FeSbO2F2 [C2/c] by r²SCAN+U => hole mass 24° off the c-axis 0.87 m_e, effective mass of holes at 24° to the bc-plane normal 2.2 m_e, hole effective mass along the b axis 21 m_e
Pu2KF8 [C2/m] by DFT (r2SCAN) => μ0M 0.63 T, spin polarisation at the Fermi level 100 %
ordered Ba0.5Sr0.5Pd5 [Pmmm] by DFT (r2SCAN) => Sr quadrupolar coupling constant CQ (absolute value) 38.4 MHz, frequency of the uppermost Sr NQR line 6.40 MHz
K2AlP2S7 [C2/m] by r²SCAN+rVV10 => Vzz(K) 0.51 ×10²¹ V/m², asymmetry parameter of the electric field gradient at K 0.05, K quadrupolar coupling constant CQ (absolute value) 0.738 MHz, frequency of the uppermost K NQR line 0.369 MHz, Vzz(Al) -1.65 ×10²¹ V/m², asymmetry parameter of the electric field gradient at Al 0.15
Al3Au8Ca3 [C2/m] by DFT (r2SCAN) => shortest Au–Al distance 2.48 Å, shortest Ca–Au distance 3.03 Å
CaSc2PaS6 [R3] by DFT (r2SCAN) => shortest Sc–S distance 2.55 Å, shortest Pa–S distance 2.74 Å, shortest Ca–S distance 2.79 Å
BaCs6Br8 [R-3] by hybrid DFT (HSE06) => theoretical band-gap energy 5.37 eV
K2Cu2CrTe4 [C2/m] by r²SCAN+rVV10 => Te 5s orbital occupancy per atom 1.8, band center ε_5s − EF of occupied Te states -11.07 eV, Te 5p orbital occupancy per atom 4.8, band center ε_5p − EF of occupied Te states -2.58 eV
In4P6N12S [Cm] by r²SCAN shifted to the HSE06 gap => theoretical absorption onset relative to the band gap 0.25 eV, E_onset (direct absorption, α = 10/μm) 3.13 eV, direct absorption coefficient at 589 nm 5.1 per μm, ideal PCE at 0.5 μm absorber thickness (direct transitions only) 16.9 %
Pd2MgYAs2 [P63/mmc] by DFT (r2SCAN) => product of resistivity and electron mean free path along the least favourable axis 33.8 ×10⁻¹⁶ Ω m²
Ir6Co5Cr [Immm] by DFT (r2SCAN) => mean Bader effective charge QB of Cr 1.05 e, mean Bader effective charge QB of Co 0.46 e, mean Bader effective charge QB of Ir -0.56 e
NbAc2NaO6 [P21/c] by DFT (r2SCAN) => Vzz(Na) -0.30 ×10²¹ V/m², asymmetry parameter of the electric field gradient at Na 0.71, Na quadrupolar coupling constant CQ (absolute value) 0.753 MHz, frequency of the uppermost Na NQR line 0.407 MHz, Vzz(Ac) -24.5 ×10²¹ V/m², asymmetry parameter of the electric field gradient at Ac 0.14